Computed values

Compound	Space group	Method	Remark	Result
triclinic Al6 Lu17 O36 Os1 (001)	P1, No. 1	r2SCAN meta-GGA	may be polar	surface formation energy 1.55 J/m2
rhombohedral Ag1 Sc4 Zn3 (02-21)	R-3m, No. 166	r2SCAN meta-GGA	-	surface formation energy 1.52 J/m2
tetragonal Al4 Ni1 Si2 Y2	I4/mmm, No. 139	r2SCAN meta-GGA	-	formation energy per atom -0.65 eV per atom
orthorhombic As1 Li1 O4 Rb2	Cmc2_1, No. 36	r2SCAN meta-GGA	-	bulk elastic modulus 39 GPa